CaB12Sn (#225), point defect Al_B, substituted fraction x = 1/48; optB88-vdW; calculated energy of the lowest unoccupied state relative to the highest occupied state 0.090 eV
WMoS2Se2 (#26); PET-OMat-S+D3(BJ) (machine-learned potential); formation energy -0.80 eV/atom
LaTa2Fe3 (#123), (110) slab, 4.3 Å thick; r2SCAN+rVV10 (remark: doubtful: the reference from which the result counts may be unsound); surface energy σ 1.67 J m⁻²
Ba2Cu4SnGe3 (#115), point defect Cu_Ge^{×} (4-fold site), simulation box of 30 atoms; PBEsol (remark: doubtful: it relaxed to a cell whose proportions differ from the given one's by over 8%); average DOS within approximately ±0.4 eV of the Fermi level 0.498 states/eV per atom
GaAlAsSb (#25), (100) slab, 18.8 Å thick; TASK; electron affinity χ 3.59 eV
Ru2Co3Ni2 (Cm); PBEsol; a-axis lattice constant 7.935 Å; unit cell dimension b 3.551 Å; c 5.615 Å
Sc3Pd2 (#123); LDA; average DOS within approximately ±0.2 eV of the Fermi level 1.088 states/eV per atom
MoRuNiSi3 (R3m); r2SCAN; crystal density 6.436 g/cc; mean nearest-neighbour (NN) spacing 2.403 Å; mean separation ⟨d⟩ between molybdenum and its 10 closest neighbors 2.638 Å
Ti3MoRh (Cmcm), (001) surface, 6.6 Å film; vdW-DF-C09; workfunction 4.09 eV
LaIr4B4 (#86), (001) slab, 5.9 Å thick; rev-vdW-DF2; calculated bandgap energy 0.00 eV
Cd2OS (#156), point defect V_Cd^{×} (next to 3 O and 1 S), simulation box of 36 atoms; HISS; largest atomic spin magnetic moment 0.335 μ_B
Ge3Si5 (#10), point defect Sb_Si (site 3 of 5), substituted fraction x = 1/20; PBEsol; substitution energy 0.82 eV
LuSeO3F (P21/m), (010) surface, 13.8 Å film; r2SCAN (remark: doubtful: the cells may differ in a second way, such as a distortion that only some of them made, so their differences needn't come from the stated change); calculated minimum direct energy gap 4.391 eV
Mg3Y2Co2 (#10); HSEsol+SOC; average DOS within approximately ±0.4 eV of the Fermi level 0.415 states/eV per atom
Mg3Sc3CuGe2 (#189), (10-10) slab, 6.0 Å thick; vdW-DF-C09; average DOS within approximately ±0.2 eV of the Fermi level 0.553 states/eV per atom
Fe3Ni (#139), point defect Cu_Fe (site 1 of 2), substituted fraction x = 1/27; SOGGA (remark: doubtful: it includes the strain energy of another functional's geometry); substitution energy -0.06 eV